Simulation summary

ordered Si0.75Ge0.25O2 in P1; vdW-DF3-opt1 (remark: doubtful: it includes the strain energy of another functional's geometry); mixing energy relative to SiO2 and GeO2 in the I-4 structure: 8.951 meV atom⁻¹
SiGeO4 in Cm; r²SCAN+D3(BJ)-ATM; mixing energy relative to SiO2 and GeO2 in the I-4 structure: 9.459 meV atom⁻¹